Simulation summary

Calculations on the reaction [MnF2(H2O)4] ⇌ [MnF2(OH)(H2O)]⁻ + 2 H2O + H⁺ in aqueous solution with LC-ωPBE-D3(BJ)/SMD//B3LYP-D4 with no outer waters and a literature proton hydration energy (remark: the same calculation in ωB97M-V/SMD missed its lab check; the method's mean absolute error on like measurements is 4.1 log units) yield an acid ionization constant (pK_a) at 25 °C of 11.0.

Calculations on a shorted capacitor of tetragonal (P4mm) PbTiO3 (001) between Pt(001) electrodes (13 cation planes thick, ending in PbO, fcc Pt strained to fit the film, abrupt single-domain model, planes counted from the interface that the polarization points away from) with r2SCAN+rVV10 (remark: not checked against measurements) yield a mean Bader charge per cation in cation plane 7 of 1.43 e, a mean Bader charge per cation in cation plane 8 of 2.29 e, a mean Bader charge per cation in cation plane 9 of 1.43 e, a mean Bader charge per cation in cation plane 10 of 2.29 e, a mean Bader charge per cation in cation plane 11 of 1.43 e and a mean Bader charge per cation in cation plane 12 of 2.29 e.

With B2GP-PLYP-D3(BJ)//ωB97X-D3(BJ), we obtain for gaseous NiO⁺ (quartet, cation of: nickel monoxide) (remark: the doublet is spin-contaminated, so the true gap may differ much) a ΔE_elec (doublet − quartet) of 0.46 eV.

Calculations on an In atom (neighbours O at 2.05, 2.14, 2.15, 2.16, 2.29 and 2.48 Å; nearest metal Zn at 2.98 Å) in amorphous In-Ga-Zn oxide (In:Ga:Zn = 1:1:2) (defect-free, quenched sample 5) with HSE06 ΔSCF on r2SCAN geometries (remark: not checked against measurements; a learned potential made the glass) yield an indium 3d core-level binding energy minus its mean value in the film without defects of -0.17 eV.

With ωB97M-V/C-PCM//B3LYP-D4, we obtain for Si–Si bond breaking by F⁻ attack on Si(SiH3)(OH)F-SiH3 in water (cluster model for Si) (explicit solvation by 3 further H2O, 1 mol dm⁻³ etchant, by an associative mechanism) (remark: this method missed its lab check) an effective activation Gibbs energy at 25 °C (maximum rise above the lowest preceding minimum, reactants included) of 38.1 kJ/mol and a base-10 logarithm of the per-bond Eyring rate in s⁻¹ at 25 °C and an etchant concentration of 1 mol L⁻¹ of 6.1.

Calculations on an In atom (bonded to 5 O at 2.01 to 2.36 Å) in non-crystalline InGaZnO4 (non-defective cell, melt-quench realization 4) with r2SCAN (remark: such values missed their lab check, which had only other elements; a learned potential made the glass) yield a nuclear quadrupole interaction constant C_Q(¹¹⁵In) of -253 MHz and an EFG tensor asymmetry of 0.28.

With detailed balance with unit sticking on rev-vdW-DF2, we obtain for MoCp(CO)2(NO) adsorbed on Mo(321) (remark: this method missed its lab check on binding energies) a log10 of the desorption rate constant in s⁻¹ at 200 °C of -46.7, a log10 of the desorption rate constant in s⁻¹ at 300 °C of -34.9 and a log10 of the desorption rate constant in s⁻¹ at 400 °C of -26.6.

Calculations on magnesium incorporated on the aluminum sublattice next to a vacant aluminum site in wurtzite AlN in P6_3mc, hexagonal (lowest-energy structure on the migration pathway) with PBEsol (remark: the pair may not be bound; a rival form or path lies close; not checked against measurements) yield a relaxation volume in charge state -4 with the Fermi level at the valence band maximum of 12.6 Å³ and a relaxation volume ΔV_rel of the -4 charge state, Fermi energy at the conduction band edge of -13.8 Å³.

Calculations on carbon incorporated on the silicon sublattice next to germanium incorporated on the silicon sublattice in β-Si3N4 in P6_3/m, hexagonal (q = 0, point group Cs) with RPBE at r2SCAN's lattice yield an average distance between the defect C atom and 4 neighboring N atoms of 1.528 Å.

With optB88-vdW//rev-vdW-DF2, we obtain for the elementary step POF3* + * → PF3* + O* on Rh(111) (remark: not checked against measurements) a reaction energy for separately adsorbed reactants and products of -0.76 eV.

Calculations on Nb4BaO6 in P4/mmm, tetragonal (DFT-r2SCAN optimised crystal structure) with r2SCAN yield an average Fermi velocity of 5.29 ×10⁵ m/s.

With optB88-vdW//r2SCAN+rVV10, we obtain for the reaction Si-H* + SiHCl3 → Si-SiHCl2* + HCl on Si(100)-(2×1):H with one H per dimer atom (cell footprint 1.18 nm²) (remark: r2SCAN+rVV10 missed its lab check on barriers) an activation barrier from the adsorbed state of 1.85 eV and a transition-state level, with the zero of energy at the separated reactants of 1.43 eV.

Calculations on a short-circuited SrRuO3/PbTiO3/SrRuO3 (001) capacitor with a tetragonal P4mm film and RuO2-terminated electrodes (17 cation planes thick, ending in PbO, cubic perovskite SrRuO3 strained to fit the film, abrupt single-domain model, with Sr in place of all the outermost cations at its top interface, polarized away from the top interface, at the interface that the polarization points toward) with r2SCAN+rVV10 (remark: not checked against measurements) yield a number of contacts per unit area between film Pb and electrode Sr atoms of 6.6 per nm², a closest Pb(film)···Sr(electrode) contact of 3.90 Å and an interatomic distance averaged over Pb(film)···Sr(electrode) contacts of 3.90 Å.

Calculations on Ru migration by the interstitial mechanism in W in Pm-3n with RPBE on r2SCAN geometries (remark: not checked against measurements; activation energies built on it missed their lab check) yield an Em (3D) of 0.61 eV.

With HSE06, we obtain for a vacancy of Al in theta-Al2O3 in C2/m (charge -2, spin 1/2, on the Al site with 4 O at a mean 1.77 Å, about Cs symmetry, nucleus: O with 4 Al at 1.80 to 2.07 Å, 2.62 Å from the atom with the most spin, mean of 2 alike) a ¹⁷O HFC principal value Aii (lowest in magnitude) of -1.19 MHz, a principal component of A(¹⁷O) with the second-largest magnitude of -1.24 MHz, a largest-magnitude principal value of the ¹⁷O hyperfine tensor of -18.7 MHz and a core-polarisation term of the isotropic ¹⁷O HFCC of 4.48 MHz.

With RPBE//rev-vdW-DF2, we obtain for the reaction Me-amd* → CH3NC(CH3)NCH2* + H* on Al/Sc-terminated Al3Sc(111) (Me-amd: N,N'-dimethylacetamidinate) an ETS − EIS, with the adsorbed reactant as initial state of 1.16 eV.